Calculated properties

| Formula | Space group | Theory | Remark | Result |
|---|---|---|---|---|
| orthorhombic Sb₂Se₃ | - | r²SCAN+D3 | the highest polar mode's | zone-centre transverse optical phonon frequency 232 1/cm |
| Sr(OH)2 | Pnma | HSE06+D3 | - | volume per atom 11 Å³/atom |